First-principles data

Formula, Space group, Theory, Result
ZrNb₃Rh₆, P2₁/m, DFT (r2SCAN), average Bader volume of Zr 12.5 Å3; average Bader volume of Nb 13.2 Å3; average Bader volume of Rh 17.2 Å3
Na3Ce3TiS8, R-3m, DFT (r2SCAN), average Bader volume of Na 9.5 Å3; average Bader volume of Ce 20.4 Å3; average Bader volume of Ti 9.4 Å3; average Bader volume of S 33.6 Å3
Cu2Zn, Cmmm, DFT (r2SCAN), average Bader volume of Cu 12.2 Å3; average Bader volume of Zn 12.0 Å3
SrAg2InS4, I-42m, DFT (r2SCAN), average Bader volume of Ag 21.0 Å3; average Bader volume of Sr 19.0 Å3; average Bader volume of In 17.3 Å3; average Bader volume of S 26.4 Å3
Sc₈As₃PS₄, R-3m, DFT (r2SCAN), average Bader volume of Sc 10.8 Å3; average Bader volume of As 28.5 Å3; average Bader volume of P 27.2 Å3; average Bader volume of S 25.8 Å3
Mg2AsH, P21/m, DFT (r2SCAN), average Bader volume of Mg 7.2 Å3; average Bader volume of As 50.7 Å3; average Bader volume of H 19.2 Å3
LaPtGa₂Al₄, P4/mmm, DFT (r2SCAN), average Bader volume of La 22.8 Å3; average Bader volume of Pt 39.4 Å3; average Bader volume of Ga 26.7 Å3; average Bader volume of Al 8.9 Å3
CsRbGa2H8, R-3m, DFT (r2SCAN), average Bader volume of Cs 39.2 Å3; average Bader volume of Rb 30.4 Å3; average Bader volume of Ga 18.1 Å3; average Bader volume of H 13.8 Å3
Cu₂Al₆O₅(BO₃)₄, Cm, r2SCAN+U, average Bader volume of Cu 10.1 Å3; average Bader volume of Al 3.3 Å3; average Bader volume of B 1.7 Å3; average Bader volume of O 14.8 Å3
C₈H₈Cl₂CoN₄S₂, C2/c, r2SCAN+rVV10, average Bader volume of Co 11.2 Å3; average Bader volume of C 9.5 Å3; average Bader volume of N 12.7 Å3; average Bader volume of H 5.1 Å3; average Bader volume of S 32.0 Å3; average Bader volume of Cl 33.0 Å3
TiZn₇, R-3m, DFT (r2SCAN), average Bader volume of Ti 11.2 Å3; average Bader volume of Zn 15.0 Å3
CrPd12Al3, P4/mmm, DFT (r2SCAN), average Bader volume of Cr 10.7 Å3; average Bader volume of Pd 16.7 Å3; average Bader volume of Al 7.3 Å3
Ba2Zn2Ge, C2/m, DFT (r2SCAN), average Bader volume of Ba 31.4 Å3; average Bader volume of Zn 29.7 Å3; average Bader volume of Ge 32.8 Å3
K₂MgHf₂Te₆, C2/m, r2SCAN+rVV10, average Bader volume of K 22.9 Å3; average Bader volume of Mg 6.7 Å3; average Bader volume of Hf 15.0 Å3; average Bader volume of Te 47.3 Å3
LiAmSe2, R-3m, DFT (r2SCAN), average Bader volume of Li 4.2 Å3; average Bader volume of Am 20.9 Å3; average Bader volume of Se 35.8 Å3
C₁₂H₁₆O₇, P-1, r2SCAN+rVV10, average Bader volume of C 7.2 Å3; average Bader volume of H 6.5 Å3; average Bader volume of O 15.2 Å3
BiRhTiO₆, P312, DFT (r2SCAN), average Bader volume of Bi 14.6 Å3; average Bader volume of Rh 10.8 Å3; average Bader volume of Ti 6.8 Å3; average Bader volume of O 12.3 Å3
KPt₄B₄, I4/m, DFT (r2SCAN), average Bader volume of K 17.0 Å3; average Bader volume of Pt 19.4 Å3; average Bader volume of B 7.4 Å3
Ta3VMn4, P4/mmm, DFT (r2SCAN), average Bader volume of Ta 15.0 Å3; average Bader volume of V 11.5 Å3; average Bader volume of Mn 14.1 Å3
Ta₂Pd₃Pt₂, C2/m, DFT (r2SCAN), average Bader volume of Ta 12.6 Å3; average Bader volume of Pd 15.6 Å3; average Bader volume of Pt 18.3 Å3
hexagonal close-packed krypton, -, r2SCAN+rVV10, average Bader volume of Kr 42.1 Å3
AuGe(PO₄)₂, C2/m, DFT (r2SCAN), average Bader volume of Au 20.2 Å3; average Bader volume of Ge 5.7 Å3; average Bader volume of P 2.8 Å3; average Bader volume of O 13.9 Å3
BaYbCdSbP, Cmc2₁, r2SCAN+rVV10, average Bader volume of Ba 29.2 Å3; average Bader volume of Yb 17.5 Å3; average Bader volume of Cd 22.4 Å3; average Bader volume of Sb 43.9 Å3; average Bader volume of P 31.4 Å3
Ba₂YTaS₆, R-3m, r2SCAN+rVV10, average Bader volume of Ba 28.6 Å3; average Bader volume of Y 13.6 Å3; average Bader volume of Ta 11.5 Å3; average Bader volume of S 29.8 Å3
Sr₅GeBi₂, Pnma, r2SCAN+rVV10, average Bader volume of Sr 23.4 Å3; average Bader volume of Ge 53.6 Å3; average Bader volume of Bi 61.1 Å3
NbMo₂Te₄Se₂, R3m, r2SCAN+rVV10, average Bader volume of Nb 14.1 Å3; average Bader volume of Mo 16.0 Å3; average Bader volume of Te 29.8 Å3; average Bader volume of Se 27.4 Å3
CaY₂GaN, P4/mmm, DFT (r2SCAN), average Bader volume of Ca 13.7 Å3; average Bader volume of Y 17.5 Å3; average Bader volume of Ga 42.6 Å3; average Bader volume of N 16.4 Å3
SrPtZn₁₁, C2/m, DFT (r2SCAN), average Bader volume of Sr 17.8 Å3; average Bader volume of Pt 21.8 Å3; average Bader volume of Zn 15.3 Å3
Sr₂CaS₃, P-3m1, r2SCAN+rVV10, average Bader volume of Sr 18.5 Å3; average Bader volume of Ca 13.7 Å3; average Bader volume of S 34.5 Å3
Ag5Zn4Al, P4/mmm, DFT (r2SCAN), average Bader volume of Ag 18.6 Å3; average Bader volume of Zn 13.1 Å3; average Bader volume of Al 10.5 Å3
SrCa₂Sn₃Te₆, C2/m, r2SCAN+rVV10, average Bader volume of Sr 20.2 Å3; average Bader volume of Ca 15.2 Å3; average Bader volume of Sn 25.8 Å3; average Bader volume of Te 45.1 Å3
Ni₇Pt₅, C2/m, DFT (r2SCAN), average Bader volume of Pt 16.3 Å3